{"formula": "C5 Nb1 Ta2 V2(001)", "sg": "Immm, #71", "case": "t_film = 23.0 Å", "xc": "SevenNet-l3i5 (machine-learned potential)", "surface formation energy [J m⁻²]": 2.8}
{"formula": "Nb1 O8 Ta1 W2(010)", "sg": "Cmm2, #35", "case": "t_film = 10.5 Å", "xc": "PET-OMAD-S (machine-learned potential)", "surface formation energy [J m⁻²]": 1.6}
{"formula": "Nb2Mo3", "sg": "C2/m", "case": "(100) surface, 13.0 Å film", "xc": "DFT (LDA)", "remark": "doubtful: it includes the strain energy of another functional's geometry", "surface formation energy [J m⁻²]": 3.3}
{"formula": "wurtzite indium(III) antimonide(11-20)", "case": "t_film = 7.0 Å", "xc": "DFT (r2SCAN)", "surface formation energy [J m⁻²]": 0.4}
{"formula": "PbSn", "sg": "Pmma", "case": "(001) surface, 13.4 Å film", "xc": "WC", "remark": "doubtful: it includes the strain energy of another functional's geometry", "surface formation energy [J m⁻²]": 0.7}
{"formula": "Pb5S2Se3", "sg": "C2/m", "case": "(110) surface, 4.1 Å film", "xc": "DFT-PBE", "surface formation energy [J m⁻²]": 0.4}
{"formula": "epsilon-FeSi-type nickel monosilicide(001)", "case": "t_film = 6.7 Å", "xc": "DFT-PBEsol", "surface formation energy [J m⁻²]": 1.1}
{"formula": "MnP-type molybdenum monoarsenide(001)", "sg": "Pnma, #62", "case": "t_film = 9.6 Å", "xc": "DFT-PBE", "remark": "doubtful: it includes the strain energy of another functional's geometry", "surface formation energy [J m⁻²]": 1.8}
{"formula": "As1 Ga1 In1 P1(11-20)", "sg": "R3m, #160", "case": "t_film = 12.4 Å", "xc": "r2SCAN+D3(BJ)", "surface formation energy [J m⁻²]": 0.8}
{"formula": "delafossite AuAlO2(11-20)", "sg": "R-3m, #166", "case": "t_film = 5.8 Å", "xc": "DFT-PBE", "remark": "doubtful: it includes the strain energy of another functional's geometry", "surface formation energy [J m⁻²]": 1.4}
{"formula": "TiIrSi2", "sg": "Pmn21", "case": "(100) surface, 7.8 Å film", "xc": "DFT-PBEsol", "surface formation energy [J m⁻²]": 1.6}
{"formula": "Mg2CdO3", "sg": "C2/m", "case": "(100) surface, 19.8 Å film", "xc": "PET-MAD-S 1.6+D3(BJ) (machine-learned potential)", "surface formation energy [J m⁻²]": 1.0}
{"formula": "LaIrSi3", "sg": "I4mm", "case": "(100) surface, 8.5 Å film", "xc": "DFT-PBEsol", "surface formation energy [J m⁻²]": 1.4}
{"formula": "Al3 As2 Sb1(11-20)", "sg": "P3m1, #156", "case": "t_film = 8.3 Å", "xc": "DFT-PBEsol", "surface formation energy [J m⁻²]": 0.7}
{"formula": "As1 Ga3 P2(010)", "sg": "Cm, #8", "case": "t_film = 5.8 Å", "xc": "PET-OMat-S (machine-learned potential)", "surface formation energy [J m⁻²]": 0.7}
{"formula": "Bi1 Hf1 Pd1(110)", "sg": "I4mm, #107", "case": "t_film = 14.3 Å", "xc": "DFT-PBE", "surface formation energy [J m⁻²]": 1.0}
{"formula": "beta-TaNO(010)", "case": "t_film = 5.1 Å", "xc": "DFT-PBE", "surface formation energy [J m⁻²]": 2.9}
{"formula": "MnP-type palladium monosilicide(100)", "sg": "Pnma, #62", "case": "t_film = 5.5 Å", "xc": "DFT (r2SCAN)", "surface formation energy [J m⁻²]": 1.6}
{"formula": "MgZnO2", "sg": "Pmn21", "case": "(100) surface, 9.8 Å film", "xc": "DFT-PBE", "remark": "doubtful: it includes the strain energy of another functional's geometry", "surface formation energy [J m⁻²]": 1.1}
{"formula": "YCu2Ge2", "sg": "I4/mmm", "case": "(100) surface, 4.0 Å film", "xc": "DFT-PBEsol", "surface formation energy [J m⁻²]": 1.5}
{"formula": "Be2 Ca1 Ge2(100)", "sg": "P4/nmm, #129", "case": "t_film = 3.9 Å", "xc": "rSCAN", "remark": "doubtful: it includes the strain energy of another functional's geometry", "surface formation energy [J m⁻²]": 0.9}
{"formula": "fcc Ir", "sg": "Fm-3m", "case": "(110) surface, 8.2 Å film", "xc": "DFT-PBE", "surface formation energy [J m⁻²]": 2.9}
{"formula": "chalcopyrite CuGaSe2", "sg": "I-42d", "case": "(110) surface, 9.9 Å film", "xc": "DFT-PBE", "remark": "doubtful: it includes the strain energy of another functional's geometry", "surface formation energy [J m⁻²]": 0.3}
{"formula": "Ce1 Pt2 Si2(100)", "sg": "P4/nmm, #129", "case": "t_film = 6.3 Å", "xc": "DFT-PBEsol", "surface formation energy [J m⁻²]": 1.6}